With DFT (PBEsol), we obtain for HfZrN2 in R-3m (wavelength: 633, thickness: 10) a 633 nm reflectivity contrast between light polarizations of 2 points.

Calculations on monoclinic AgO with r2SCAN meta-GGA yield an effective mass of electrons of 0.61 m_0.